First-principles data

amorphous oxide of In and Zn in the atomic ratio 1:2, mean spectrum of 8 random O atoms, defect-free, quenched sample 1, 1 eV broadening, energy scale calibrated to ZnO's measured peak | r²SCAN with a full core hole (remark: not checked against measurements; a learned potential made the glass) | O K-edge absorption intensity at the top of peak 1 of 2 (as a cross section) 0.95 Mb | O K-edge XAS peak cross-section (peak 2 of 2) 0.74 Mb
amorphous oxide of Ga and Zn in the atomic ratio 5:1, O atom (neighbours Ga at 1.83 Å (which has 4 O), Ga at 1.91 Å (4 O), Zn at 2.00 Å (5 O); 2.59 Å from the defect) at an O vacancy (charge 0; the missing O was bonded to 3 Ga; nearest metals Ga at 1.5 Å, Ga at 1.8 Å, Ga at 2.4 Å, Zn at 3.2 Å and Ga at 3.5 Å) | r²SCAN with half a core hole (remark: such values missed their lab check; a learned potential made the glass) | O K-edge NEXAFS onset shift referenced to the same atom without the defect -0.10 eV | centre-of-gravity shift of the O K-edge absorption spectrum with respect to the same atom in the defect-free cell -0.39 eV
O dangling bond (backed by one Si) with added H near the interface of SiO2 on Si(001) under 1.5% biaxial tension, 5.4 Å into the amorphous SiO2 from interface 1 | HISS (remark: one site in one model; a lower structure may be missing; the same calculation in HSE06 missed its lab check) | binding energy with respect to atomic H (positive = exothermic binding), q = 0 → 0 5.41 eV | energy gained on binding a free hydrogen atom when the Fermi level lies at the valence band maximum of silicon 5.41 eV | binding energy relative to an isolated H atom with the Fermi level at Si midgap (positive = bound) 4.93 eV | binding energy Eb with respect to a free H atom (EF at the Si CBM, Eb > 0 if bound) 4.35 eV
bimolecular gas-phase exchange TaBr₅ + GeH₄ → TaHBr₄ + GeH₃Br | ωB97M-V//ωB97X-D3(BJ) | κ_Eckart (highest TS, 100 °C) 1 | κ_Eckart (highest TS, 200 °C) 1 | κ_Eckart (highest TS, 300 °C) 1 | κ_Eckart (highest TS, 400 °C) 1
amorphous oxide of In and Ga in the atomic ratio 2:1, In atom (with a share of the trapped electrons; neighbours O at 2.18, 2.24, 2.25 and 2.36 Å; nearest metal In at 3.08 Å; 1.6 Å from the defect) at an O vacancy holding one H (charge -1; as H on metal; the missing O was bonded to 2 In and 2 Ga; nearest metals In at 1.6 Å, In at 2.0 Å, Ga at 2.2 Å, Ga at 3.0 Å and Ga at 3.3 Å) | LAK ΔSCF on r²SCAN geometries (remark: not checked against measurements; a learned potential made the glass; it may ionize in a larger cell; metals trap two of the electrons, and in HSE06 such forms are almost never as stable as charge +1; includes a lasting rearrangement of the glass; without the cell's charged background, about 0.2 eV higher per unit of positive charge) | XPS chemical shift ΔEb of the In 3d level relative to its mean in the defect-free film -0.76 eV
(101) surface of α-cristobalite SiO₂ with a single-silanol density of 4.9 nm⁻², F atom (bonded to Nb; accepting an H bond from O; one of 4 alike) of intact adsorbed NbF5, coverage 0.61 per nm² | HSE06 ΔSCF on r²SCAN+rVV10 geometries (remark: not checked against measurements) | core-level F 1s binding-energy shift relative to F bonded to Nb in gaseous NbF₅, a mean over 5 such atoms -1.50 eV
reactant complex of the gas-phase protolysis Pt(CH3)(NH2)2Cp + NH3 → Pt(NH2)3Cp + CH4, singlet | ωB97M-V//ωB97X-D3(BJ) (remark: not checked against measurements) | ΔH_298 with respect to the isolated reactants -35.0 kJ/mol
amorphous oxide of In and Zn in the atomic ratio 1:5, In atom (with a share of the trapped electrons; neighbours O at 2.03, 2.26, 2.27 and 2.37 Å; nearest metal Zn at 2.72 Å; 5.41 Å from the defect) at interstitial H (charge -1; as a hydroxyl; nearest metals Zn at 2.4 Å, Zn at 2.4 Å, Zn at 2.6 Å, Zn at 2.8 Å and In at 2.9 Å) | r2SCAN (remark: such values missed their lab check, which had only other elements; a learned potential made the glass; it may ionize in a larger cell; metals trap two of the electrons, and in HSE06 such forms are almost never as stable as charge +1) | quadrupole coupling constant C_Q of ¹¹⁵In -346 MHz | asymmetry parameter of the nuclear quadrupole interaction 0.32